| Formula | System | Functional | Remark | Result |
|---|---|---|---|---|
| pristine TiN (100) facet | S atom (bonded to 2 O, and to Ti of the surface) of intact adsorbed SO2, adsorbed at an areal density of 0.86/nm² | r2SCAN ΔSCF on r2SCAN+rVV10 geometries | not checked against measurements | XPS chemical shift of S 2p3/2 vs. S bonded to 2 O in SO<sub>2</sub>(g) (adsorbate-free surface work function added) -7.44 eV; initial-state S 2p3/2 binding energy shift (vs. S bound to 2 O in gaseous SO<sub>2</sub>, work function of the adsorbate-free surface added) -3.48 eV; final-state (FS) term of the S 2p3/2 CLS (ref. S bound to 2 O in SO<sub>2</sub> gas, adsorbate-free surface WF added) -3.96 eV |
| fluorinated monoclinic HfO2(-111), with 18.3 F per nm² | S atom (bonded to H and C, and to Hf of the surface) of intact adsorbed MeSH, coverage 0.76 per nm² | PBEsol ΔSCF on r2SCAN+rVV10 geometries | not checked against measurements; the surface is metastable, as it has a lower form; a bond of the surface opens | core-level S 2p3/2 binding-energy shift (relative to S bonded to H and C in gaseous MeSH) 0.50 eV |
| α-cristobalite SiO<sub>2</sub>(101) with 4.9 Q³ silanols/nm² | S atom (in FeHS; bonded to H and Fe; accepting an H bond from O) of the adsorbed product of the step O-Fe(C5H5)* + H2S → O-Fe(SH)* + CpH (earlier: FeCp2 binds at O-H and loses Cp as CpH), adsorbed at an areal density of 0.61/nm² | HSE06 ΔSCF on r2SCAN+rVV10 geometries | not checked against measurements; the product may have lower forms; less sure, as electrons probably drifted into a level that the hole pulls down | S 2p3/2 core-level shift with respect to S bound to 2 H atoms in gaseous H<sub>2</sub>S -2.14 eV |
| distorted cubic TaN(100) without adsorbates | S atom (bonded to Ta of the surface) of reacted SF4 (split into S (on Ta) and 4 × F (on Ta)), adsorbed at an areal density of 0.65/nm² | RPBE ΔSCF on r2SCAN+rVV10 geometries | not checked against measurements; the thin slab distorts; the surface is metastable, as it has a lower form; the slab is probably too thin, so it may be 0.4 eV off; other products may be lower | XPS chemical shift of S 2p3/2 vs. S bonded to 4 F in SF<sub>4</sub>(g) (adsorbate-free surface work function added) -12.99 eV |